First-principles data

Calculations on the reaction Mo(CO)6 → Mo(CO)5* + CO at a full inhibitor layer of butyltrihydroxysilane (bound by Si(nBu)(OH)3 + H* → SiC4H11O2* + H2O; 2.8 per nm²), less one molecule per cell, on amorphous SiO₂ surface with an OH density of 4.1 nm⁻² (A = 1.45 nm², P = 10 Pa) with transition-state theory on r²SCAN+rVV10 (remark: not checked against measurements; an unconfirmed saddle; one patch of a glass that a learned potential made; the separated products may be too high; the slab has a lower form; with estimated vibrations) yield a log10 of the net rate per site in s⁻¹, ignoring competing reactions (150 °C) of -8.0, a log10 of the net rate per site in s⁻¹, ignoring competing reactions (250 °C) of -6.6 and a log10 of the net rate per site in s⁻¹, ignoring competing reactions (350 °C) of -5.7.